Simulation summary

Calculations on an ordered monolayer of the thiol C7H8S (R-SH → RS* + ½ H2, R = benzyl) on clean copper (100) surface (Γ = 5.26 molecules nm⁻², 2/cell) with BEEF-vdW on rev-vdW-DF2 geometries (remark: this kind of calculation missed its lab check; without the metal adatoms that real thiolates bind; such changes were mostly too negative) yield a change in work function after coating (Δφ) of -1.04 eV. With r2SCAN+rVV10 on rev-vdW-DF2 geometries, we obtain for an ordered monolayer of the phosphonic acid C18H39O3P (R-PO(OH)2 → RPO3H* + H*, R = octadecyl, H* on a surface anion) on bare α-Al2O3(1-102) slab (Γ = 2.74 molecules nm⁻², 2/cell) (remark: this kind of calculation missed its lab check; such changes were mostly too negative; protons moved, so the layer isn't quite the equation's product) a ΔWF upon coating (vacuum-level offset, band bending not included) of -0.25 eV. With optB88-vdW on rev-vdW-DF2 geometries, we obtain for an ordered monolayer of the phosphonic acid C11H25O3P (R-PO(OH)2 → RPO3H* + ½ H2, R = undecyl) on clean nickel (111) surface (Γ = 3.21 molecules nm⁻², 1/cell) (remark: this kind of calculation missed its lab check; such changes were mostly too negative; noisy by about 0.05 eV) a change in work function after coating (Δφ) of -1.15 eV. Calculations on an ordered monolayer of the thiol C12H10S (R-SH → RS* + H*, R = biphenyl-4-yl, H* on a surface anion) on bare anatase TiO2(101) (5.17 molecules per nm², 2 per cell) with r2SCAN+rVV10 on rev-vdW-DF2 geometries (remark: this kind of calculation missed its lab check; such changes were mostly too negative; protons moved, so the layer isn't quite the equation's product) yield a ΔWF upon coating (vacuum-level offset, band bending not included) of -1.24 eV. With BEEF-vdW on rev-vdW-DF2 geometries, we obtain for an ordered monolayer of the thiol C12H23F3S (R-SH → RS* + H*, R = 12,12,12-trifluorododecyl, H* on a surface anion) on bare wurtzite ZnO(10-10) (2.98 molecules per nm², 1 per cell) (remark: this kind of calculation missed its lab check; such changes were mostly too negative) a ΔWF upon coating (vacuum-level offset, band bending not included) of -0.48 eV. Calculations on an ordered monolayer of the alcohol C18H38O (R-OH → RO* + ½ H2, R = octadecyl) on clean iridium (111) surface (Γ = 3.93 molecules nm⁻², 1/cell) with rev-vdW-DF2 (remark: this kind of calculation missed its lab check; such changes were mostly too negative) yield a change in work function after coating (Δφ) of -1.29 eV. With rev-vdW-DF2, we obtain for an ordered monolayer of the aminosilane C14H16F17NSi (O-H* + R-SiMe2(NMe2) → O-SiMe2R* + HNMe2, R = 1H,1H,2H,2H-perfluorodecyl) on 4H-SiC(0001), with one OH on each top Si atom (3.05 molecules per nm², 1 per cell) (remark: this kind of calculation missed its lab check; on the hexagonally stacked one of this polytype's two terraces; such changes were mostly too negative; the uncoated slab has two close forms, which differ in work function; the reference surface relaxed to a lower form) a ΔWF upon coating (vacuum-level offset, band bending not included) of 0.96 eV. Calculations on an ordered monolayer of the carboxylic acid C5H10O2 (R-COOH → RCOO* + ½ H2, R = butyl) on bare Pt(111) (5 molecules per nm², 1 per cell) with r2SCAN+rVV10 on rev-vdW-DF2 geometries (remark: this kind of calculation missed its lab check; such changes were mostly too negative) yield a change in work function after coating (Δφ) of -2.24 eV. With BEEF-vdW on rev-vdW-DF2 geometries, we obtain for an ordered monolayer of the thiol C4H10S (R-SH → RS* + ½ H2, R = butyl) on unmodified ZrN (100) surface (Γ = 3.82 molecules nm⁻², 2/cell) (remark: this kind of calculation missed its lab check; such changes were mostly too negative) a change in work function after coating (Δφ) of 0.87 eV. Calculations on an ordered monolayer of the phosphonic acid C6H2F5O3P (R-PO(OH)2 → RPO3H* + H*, R = pentafluorophenyl, H* on a surface anion) on bare GaN(10-10) (3.04 molecules per nm², 1 per cell) with BEEF-vdW on rev-vdW-DF2 geometries (remark: this kind of calculation missed its lab check; such changes were mostly too negative; protons moved, so the layer isn't quite the equation's product) yield a ΔWF upon coating (vacuum-level offset, band bending not included) of 2.16 eV. Calculations on an ordered monolayer of the alcohol C12H26O (R-OH → RO* + H*, R = dodecyl, H* on a surface anion) on clean rutile SnO2(110) slab (Γ = 4.66 molecules nm⁻², 2/cell) with rev-vdW-DF2 (remark: this kind of calculation missed its lab check; sensitive to the slab's thickness; such changes were mostly too negative; protons moved, so the layer isn't quite the equation's product) yield a ΔWF upon coating (vacuum-level offset, band bending not included) of -2.13 eV. Calculations on an ordered monolayer of the phosphonic acid C4H11O3P (R-PO(OH)2 → RPO3H* + H*, R = butyl, H* on a surface anion) on bare monoclinic ZrO2(001) (2.48 molecules per nm², 2 per cell) with rev-vdW-DF2 (remark: this kind of calculation missed its lab check; such changes were mostly too negative; the surface may rebuild to a lower form; protons moved, so the layer isn't quite the equation's product; includes a rearrangement of the surface) yield a ΔWF upon coating (vacuum-level offset, band bending not included) of -1.74 eV. With optB88-vdW on rev-vdW-DF2 geometries, we obtain for an ordered monolayer of the carboxylic acid C11H5F17O2 (R-COOH → RCOO* + ½ H2, R = 1H,1H,2H,2H-perfluorodecyl) on clean niobium (110) surface (Γ = 3.26 molecules nm⁻², 1/cell) (remark: this kind of calculation missed its lab check; such changes were mostly too negative; noisy by about 0.05 eV; a carboxylate has bent over, and binds through its carbon too) a change in work function after coating (Δφ) of 0.76 eV. With r2SCAN+rVV10 on rev-vdW-DF2 geometries, we obtain for an ordered monolayer of the alcohol C10H5F17O (R-OH → RO* + ½ H2, R = 1H,1H,2H,2H-perfluorodecyl) on clean aluminum (111) surface (Γ = 2.9 molecules nm⁻², 1/cell) (remark: this kind of calculation missed its lab check; such changes were mostly too negative; a thicker slab binds a little more weakly) a change in work function after coating (Δφ) of -0.73 eV. Calculations on an ordered monolayer of the amine C8H19N (R-NH2 → RNH2*, R = octyl) on bare TiC(100) (4.29 molecules per nm², 2 per cell) with optB88-vdW on rev-vdW-DF2 geometries (remark: this kind of calculation missed its lab check; such changes were mostly too negative; noisy by about 0.05 eV) yield a change in work function after coating (Δφ) of -2.14 eV. Calculations on an ordered monolayer of the phosphonic acid C4H11O3P (R-PO(OH)2 → RPO3H* + ½ H2, R = butyl) on bare WC(0001), ending in W (3.42 molecules per nm², 1 per cell) with rev-vdW-DF2 (remark: this kind of calculation missed its lab check; such changes were mostly too negative) yield a change in work function after coating (Δφ) of -2.58 eV.